CuAl (space group C2/m), 0.2 at.% excess Al, cell with β = 125°
functional: r2SCAN + dilute-defect thermodynamics
remark: this method missed its lab check on diffusion in compounds; a lower path may exist
effective activation energy for diffusion along b via the Al antisite-vacancy pair at 300 °C (formation + migration): 1.52 eV
effective activation energy for diffusion along b via the Cu antisite-vacancy pair at 300 °C (formation + migration): 3.37 eV

Al3V (space group I4/mmm), 0.2 at.% excess V, D022 structure
functional: RPBE + dilute-defect thermodynamics
remark: the same calculation in r2SCAN missed its lab check on diffusion in compounds; uses lower magnetic states in which it wasn't relaxed
Arrhenius activation energy of Dc for the Al antisite-vacancy pair at 300 °C, including defect formation and migration: 9.22 eV
Arrhenius activation energy of Dc for the V antisite-vacancy pair at 300 °C, including defect formation and migration: 2.32 eV

Cu3Al (space group Pmmn), 0.2 at.% excess Al, with the a axis shorter than b
functional: PBEsol + dilute-defect thermodynamics
remark: the same calculation in r2SCAN missed its lab check on diffusion in compounds; a lower path may exist
effective activation energy for diffusion along b via the Al antisite-vacancy pair at 300 °C (formation + migration): 1.70 eV
effective Ea of diffusion by the divacancy mechanism at 300 °C, b direction, sum of formation and migration energies: 3.69 eV

Ni2Al3 (space group P-3m1), 0.2 at.% excess Al
functional: RPBE + dilute-defect thermodynamics
remark: the same calculation in r2SCAN missed its lab check on diffusion in compounds; a lower path may exist
effective activation energy for diffusion in the basal plane via the Al antisite-vacancy pair at 300 °C (formation + migration): 2.23 eV
effective activation energy for diffusion in the basal plane via the Ni antisite-vacancy pair at 300 °C (formation + migration): 6.56 eV
effective activation energy for divacancy-mediated diffusion in the basal plane at 300 °C (formation + migration): 3.99 eV